Calculations on Cu<sub>3</sub>Sc<sub>3</sub>SeS<sub>5</sub> [P31m, No. 157] with r2SCAN meta-GGA yield a bulk modulus of 65 GPa. With DFT (PBEsol), we obtain for In5Cu [P-3m1] a lowest optical phonon at the zone centre (negative if imaginary) of 17.90 cm⁻¹.